r2SCAN + SOC gives CuRh3V2 (No. 10) a MAE/V of 0.019 MJ/m³ and a MCA energy of 0.0047 meV per magnetic atom.
DFT-r2SCAN gives O12Pt3Rh4Sr (No. 204) a D_sw of 378 meV Å² and an exchange constant A of 1.1 pJ/m.